DFT results

[r2SCAN meta-GGA] TiPtZn2 [F-43m], (111) face: surface energy per unit area = 1.68 J/m^2
[r²SCANh] Zn12ThSi5O24 [P1]: heat of formation = -2.29 eV atom⁻¹